compound & symmetry & theory & result \\
\hline
Ti$_2$ON$_2$ & P1, no. 1 & DFT (r2SCAN) & mean atoms-in-molecules (AIM) basin volume for Ti 7.4 Å³; mean atoms-in-molecules (AIM) basin volume for O 12.1 Å³; mean atoms-in-molecules (AIM) basin volume for N 12.8 Å³ \\
MnPd$_3$O$_8$ & R$\bar{3}$m, no. 166 & DFT (r2SCAN) & mean atoms-in-molecules (AIM) basin volume for Mn 6.7 Å³; mean atoms-in-molecules (AIM) basin volume for Pd 11.5 Å³; mean atoms-in-molecules (AIM) basin volume for O 13.5 Å³ \\
Cu2ZnSbS4 & I-42m & DFT (r2SCAN) & mean atoms-in-molecules (AIM) basin volume for Cu 13.9 Å³; mean atoms-in-molecules (AIM) basin volume for Zn 13.3 Å³; mean atoms-in-molecules (AIM) basin volume for Sb 23.1 Å³; mean atoms-in-molecules (AIM) basin volume for S 24.8 Å³ \\
Rb$_2$AgBrF$_3$ & Amm2, no. 38 & DFT (r2SCAN) & mean atoms-in-molecules (AIM) basin volume for Rb 26.7 Å³; mean atoms-in-molecules (AIM) basin volume for Ag 20.4 Å³; mean atoms-in-molecules (AIM) basin volume for Br 40.2 Å³; mean atoms-in-molecules (AIM) basin volume for F 16.2 Å³ \\
CsAgCdCl4 & P21/m & r²SCAN+rVV10 & mean atoms-in-molecules (AIM) basin volume for Cs 38.0 Å³; mean atoms-in-molecules (AIM) basin volume for Ag 20.8 Å³; mean atoms-in-molecules (AIM) basin volume for Cd 18.3 Å³; mean atoms-in-molecules (AIM) basin volume for Cl 31.7 Å³ \\
V$_3$Mo$_4$ & R$\bar{3}$, no. 148 & DFT (r2SCAN) & mean atoms-in-molecules (AIM) basin volume for V 10.8 Å³; mean atoms-in-molecules (AIM) basin volume for Mo 17.3 Å³ \\
Zr$_6$Mn$_7$ & C2/m, no. 12 & DFT (r2SCAN) & mean atoms-in-molecules (AIM) basin volume for Zr 18.2 Å³; mean atoms-in-molecules (AIM) basin volume for Mn 17.8 Å³ \\
La$_7$BCl$_{12}$ & R$\bar{3}$, no. 148 & r²SCAN+rVV10 & mean atoms-in-molecules (AIM) basin volume for La 23.4 Å³; mean atoms-in-molecules (AIM) basin volume for B 24.8 Å³; mean atoms-in-molecules (AIM) basin volume for Cl 33.9 Å³ \\
Hf$_2$NbPd & P4/mmm, no. 123 & DFT (r2SCAN) & mean atoms-in-molecules (AIM) basin volume for Hf 16.1 Å³; mean atoms-in-molecules (AIM) basin volume for Nb 20.8 Å³; mean atoms-in-molecules (AIM) basin volume for Pd 22.4 Å³ \\
Ti$_6$Cr$_7$ & R$\bar{3}$m, no. 166 & DFT (r2SCAN) & mean atoms-in-molecules (AIM) basin volume for Ti 12.0 Å³; mean atoms-in-molecules (AIM) basin volume for Cr 15.4 Å³ \\
AgCuO$_2$ & P2/m, no. 10 & r²SCAN+U & mean atoms-in-molecules (AIM) basin volume for Ag 15.8 Å³; mean atoms-in-molecules (AIM) basin volume for Cu 11.7 Å³; mean atoms-in-molecules (AIM) basin volume for O 11.6 Å³ \\
Nb$_3$TeI$_7$ & P6$_3$mc, no. 186 & r²SCAN+rVV10 & mean atoms-in-molecules (AIM) basin volume for Nb 15.8 Å³; mean atoms-in-molecules (AIM) basin volume for Te 34.6 Å³; mean atoms-in-molecules (AIM) basin volume for I 39.0 Å³ \\